First-principles data

Within PBEsol, Reuss's bound at 300 K, tetragonal Ca2LaAlO5 (P4mm) is found to have a PBEsol Reuss bulk modulus KR at 300 K of 138 GPa. Within r2SCAN+U, cubic NaAg2CoF6 (Fm-3m) is found to have a ΔEf of -1.9 eV per atom. Within r2SCAN+rVV10, from the optical spectrum, orthorhombic Ba2In13BiTe2 (Cmcm) (wavelength: 633, thickness: 10) is found to have a free-carrier plasma frequency ωp of 4.80 eV. Within r2SCAN, for the best-conducting or the mean polarisation, tetragonal Zr2BC2 (I4/mmm) is found to have a lowest plasmon energy for the most conductive or the average polarisation of 16.12 eV. tetragonal CeThRh2Sb2 (P-4m2) (temperature: 300) was studied in DFT (PBEsol), where its 4ph share of the total scattering rate of heat-carrying phonons in a PBEsol phonon BTE calculation at 300 K equals 12 % and its Λ50 (PBEsol phonon BTE, 300 K) equals 9.2 nm. trigonal ZrWMoO8 (P3m1) was studied in r2SCAN+D4, where its density ρ equals 4.67 g cm⁻³ and its signed distance to the hull of all other phases (positive above) equals 40 meV/atom. cubic ZrAu (Pm-3m) was studied in DFT (PBEsol), where its magnetic moment per atom equals 0.0 Bohr magnetons per atom. Within DFT (PBE), cubic Li2CaAl (Fm-3m) is found to have a density ρ of 1.60 g cm⁻³, a signed distance to the hull of all other phases (positive above) of 21 meV/atom, a cohesive energy of 2.26 eV per atom and a DOS at the Fermi level of 0.77 per eV per atom. triclinic Li3ReO5 (P-1) was studied in DFT (r2SCAN), where its average electron effective mass equals 3.55 mₑ. Within DFT (r2SCAN), Rh4H3 (Fd-3m) is found to have a density ρ of 10.72 g cm⁻³, a signed distance to the hull of all other phases (positive above) of 84 meV/atom, a cohesive energy of 4.04 eV per atom and a DOS at the Fermi level of 0.55 per eV per atom. tetragonal LaRhN (P42/mmc) was studied in phonons alone in PBEsol, at 300 K, where its electron mean free path at 300 K equals 13.4 nm. orthorhombic Ba2Pb (Pnma) was studied in hybrid DFT (HSE06), where its theoretical Eg^dir equals 0.38 eV. Within DFT (r2SCAN), rhombohedral TlBrO3 (R3m) (remark: without LO-TO splitting) is found to have a highest optical phonon frequency at Γ of 794 cm-1. orthorhombic SrBr2 (Pca21) was studied in DFT (r2SCAN), where its piezoelectric d coefficient for hydrostatic loading equals 13.2 pC/N, its minimum principal strain per unit electric field along the polar axis equals -4.0 pC/N, its maximum shear-mode piezoelectric charge coefficient equals 13.0 pC/N and its highest piezoelectric coupling k² for thickness-shear vibration equals 2.5 %. trigonal Lu2ZrO2I4 (P3m1) was studied in optB86b-vdW, where its density ρ equals 7.22 g cm⁻³. Ba2TiWS6 (P-3m1) was studied in r2SCAN+rVV10, where its density ρ equals 5.17 g cm⁻³, its signed distance to the hull of all other phases (positive above) equals 90 meV/atom, its cohesive energy equals 5.30 eV per atom and its DOS at the Fermi level equals 0.35 per eV per atom. La2NBrCl2 (C2/m) was studied in DFT (r2SCAN), where its ΔEf equals -2.5 eV per atom. Within DFT (r2SCAN), perovskite RbCaH3 is found to have a dn_avg/dP of 10.49 10⁻³ per GPa, a highest photoelastic stress coefficient of 3.06 per TPa and a maximum M2 (longitudinal acoustic mode) of 1.60 10⁻¹⁵ s³/kg. Within DFT (r2SCAN), orthorhombic La2YbPd2 (Cmmm) is found to have a magnetic moment per atom of 0.0 Bohr magnetons per atom. tetragonal NaPdH (P4/mmm) was studied in DFT (r2SCAN), where its ΔEf equals -0.2 eV per atom. Within DFT (r2SCAN), Pt2OsS6 (C2/m) is found to have a ΔEf of -0.3 eV per atom. Within DFT (r2SCAN), monoclinic LiHgB3O6 (P21/c) (remark: without LO-TO splitting) is found to have a highest optical phonon frequency at Γ of 1555 cm-1. Within PBEsol, from the optical spectrum, cubic Li3Sn (Fm-3m) (wavelength: 800, thickness: 10) is found to have a free-carrier plasma frequency ωp of 5.84 eV. Within r2SCAN+rVV10, orthorhombic CsNaPdP2 (Cmcm) is found to have a magnetic moment per atom of 0.0 Bohr magnetons per atom. Within r2SCAN+D4, SiIBr (Pnma) is found to have a lowest optical phonon frequency of 12 cm-1, a maximum zone-center phonon frequency with LO-TO splitting of 520 cm-1, a total hyperbolic bandwidth of 46 cm-1 and a frequency of the softest polar mode of 70 cm-1. HfNbHS4 (P3m1) was studied in hybrid DFT (HSE06), where its theoretical band gap equals 1.4 eV. BeAs2O6 (P-31m) was studied in r2SCAN, of the electrons alone, at long wavelengths, where its n equals 1.967 and its birefringence Δn equals 0.177. orthorhombic EuCl5 (Cmmm) was studied in time-dependent LDA, where its TDDFT principal electron energy-loss peak position equals 20.5 eV. Within DFT (r2SCAN), double perovskite Sr2ScNbO6 (P21/c) (remark: without LO-TO splitting) is found to have a highest optical phonon frequency at Γ of 813 cm-1. Within a learned potential, quasi-harmonic to first order, on a structure that the potential relaxed and DFT didn't, La3TiSb5 (P63/mcm) is found to have a MLIP-predicted CLTE at T = 300 K, averaged over the three axes of 13.0 ppm/°C, a mean linear thermal expansion coefficient from 300 to 1000 K predicted by a machine-learning potential of 13.3 ppm/°C, a Grüneisen parameter γ at 300 K (MLIP) of 1.80, a thermal pressure coefficient αK_T at 300 K (MLIP) of 2.66 MPa/K, a MLIP-predicted coefficient of thermal expansion αa at 300 K of 11.9 ppm/°C and a linear thermal expansivity parallel to b at T = 300 K (machine-learned force field) of 11.9 ppm/°C. Within r2SCAN+rVV10, orthorhombic Ag5SbSe4Br2 (Amm2) is found to have a magnetic moment per atom of 0.0 Bohr magnetons per atom. Sc2Pt3In (P-3m1) was studied in DFT (r2SCAN), where its magnetic moment per atom equals 0.0 Bohr magnetons per atom.